Calculated properties

formula & system & method & remark & log10(A / s⁻¹) for the reaction from the adsorbed state at 400 °C & log10 k$_{fwd}$ (k$_{fwd}$ in s⁻¹, adsorbed reactant) at 400 °C \\
\hline
SiOCH model surface of methylated a-SiO$_{2}$ (2.8 Si-CH$_{3}$/nm², 1.4 OH/nm²) & reaction O-H* + MoCl5 → O-MoCl4* + HCl at a full inhibitor layer of acetic acid (bound by AcOH + OH* → C2H3O2* + H2O; 0.7 per nm²), 1.45 nm² cell, gas at 10 Pa & transition-state theory on r²SCAN+rVV10 & not checked against measurements; one patch of a glass that a learned potential made; the slab may have a lower form; with estimated vibrations & 11.8 & -3.1 \\